DFT results

We ran DFT (LDA) on a sheet of HfZrVS6 (space group No. 146) (1 layer) and found that its electron work function is 6.1 eV.

When an antimony-on-phosphorus substitution (Sb(P)) in V5P3 (space group No. 193) (1 in 12) is calculated with MACE-MPA-0 (machine-learned potential), the ΔE_sub is 2.8 eV.

When the MgIr2O6(001) surface (space group No. 136) (9.3 Å film) is calculated with DFT-HSE06, the electron work function is 6.4 eV.

When a neutral K vacancy (site 1 of 2) in K3Ta2PbO9 (space group P-3m1) (30-atom cell, from the pure elements) is calculated with mBEEF (remark: doubtful: it includes the strain energy of another functional's geometry), the energy of formation is 5.0 eV.

We ran DFT-PBEsol on neutral tantalum on the niobium site (Ta(Nb)) (site 2 of 3) in TaNb6 (space group No. 139) (35-atom cell) and found that its electronic DOS in a window of about ±0.4 eV centered on the Fermi energy is 1.397 states/eV per atom.

When the Ni2AuIn4(10-11) surface (space group No. 166) (7.2 Å film) is calculated with DFT (LDA), the electron work function is 4.2 eV.

When a neutral Al vacancy (next to 6 Al, 3 Nb and 3 Zr) in Zr3NbAl2C2 (space group P3m1) (32-atom cell) is calculated with r2SCAN+SOC, the electronic DOS in a window of about ±0.4 eV centered on the Fermi energy is 0.454 states/eV per atom.

We ran DFT-HSE06 on LaNiGa (space group No. 194) and found that its computed E_g is 0.0 eV.